Calculated properties

crystal  space group  method  ΔH<sub>f</sub> [eV atom⁻¹]
Ba4TeI4  C2/m  r²SCAN+rVV10  -1.85